First-principles data

r²SCAN+rVV10 run on AgInSe2 (10-11) [#166] finished: specific surface energy = 0.47 J m-2
rev-vdW-DF2 run on ZrNbFe4Sn2 [P4/mmm] finished: mass density = 9.12 g/cc, decomposition energy (negative if stable) = 46 meV atom⁻¹, total DOS at the Fermi energy = 0.49 per eV per atom